r2SCAN (VASP) run on silicon (Si) (No. 227), Pd interstitial at the (111) intrinsic stacking fault, charge 0 finished: net atomic charge of Pd from Bader analysis, lowest-energy site in the fault = -0.7 e, distance from Pd to its nearest Si neighbour at the most energetically favourable site in the fault = 2.382 Å, Q_Bader(Pd), far from the fault = -0.4 e, distance from Pd to its nearest Si neighbor in the bulk-like region far from the fault = 2.449 Å, relaxation volume at a bulk-like site far from the fault plane = 7.8 Å^3
r2SCAN+rVV10 run on one palladium adatom on free-standing graphene bearing a Stone-Wales defect, where it lands finished: q_Bader(Pd) = 0.24 e, Hirshfeld spin population of Pd, N↑ − N↓ = 0.00 Bohr magnetons, net spin moment = 0 Bohr magnetons, shortest Pd–C distance d_min = 2.10 Å
r2SCAN run on Pd_i in amorphous Ru50Ta50, relaxed from the largest voids, mean over sites (remark: a learned potential made the glass) finished: Bader partial charge of palladium at rest, not at the saddle point = -0.87 e, Bader atomic volume of Pd in the relaxed resting position = 16.9 Å^3, magnetic moment of Pd at its equilibrium site = 0.0 Bohr magnetons, distance from Pd to its nearest neighbor at rest = 2.52 Å
r2SCAN+rVV10 run on one Pd atom on suspended single-layer 1H-WSe2 with a pair of neighbouring V_Se in the upper face, where it lands from below finished: q_Bader(Pd) = 0.07 e, Hirshfeld spin population of Pd, N↑ − N↓ = 0.00 Bohr magnetons, net spin moment = 0 Bohr magnetons, shortest Pd–Se distance d_min = 2.42 Å, shortest Pd–W distance d_min = 2.90 Å
r2SCAN run on scandium trialuminide (Al3Sc) (No. 221), Pd substituting for Al at the (111) superlattice intrinsic stacking fault (SISF), with a shift of 1/3[-1-12] finished: Bader charge on Pd at the site closest to the fault plane = -1.93 e, nearest-neighbour distance of Pd at the site closest to the fault plane = 2.699 Å, Q_Bader(Pd), far from the fault = -1.86 e, shortest bond length of Pd in the bulk-like region away from the fault = 2.8 Å, relaxation volume at a bulk-like site far from the fault plane = -1.5 Å^3
r2SCAN on r2SCAN+rVV10 geometries run on bare Pd(111), surface Pd atom (bonded to 12 Pd; 2.2 Å below the surface's top heavy atom; one of 16 alike) finished: ground-state Bader charge of Pd = 0.03 e, Q_Bader of Pd (final state, incl. core-hole charge) = 0.19 e
r2SCAN+rVV10 run on single Pd atom on freestanding monolayer 1H-MoS2 with a top-and-bottom S pair both substituted by O, where it lands finished: q_Bader(Pd) = 0.25 e, Hirshfeld spin population of Pd, N↑ − N↓ = 0.00 Bohr magnetons, net spin moment = 0 Bohr magnetons, shortest Pd–S distance d_min = 2.26 Å, shortest Pd–Mo distance d_min = 2.84 Å
r2SCAN run on aluminum (Al) (No. 225), brittle cleavage along a (111) sheet of Pd solutes occupying Al lattice sites, 3.63 Pd per nm² or 1 per 4 primitive cells of the plane, neutral cell, cut between atomic planes 2.30 Å apart, with Pd on the relaxed surface after cleaving finished: Pd Bader charge = -1.77 e, closest Pd-Al contact = 2.625 Å, height of palladium relative to the outermost substrate atom = -0.24 Å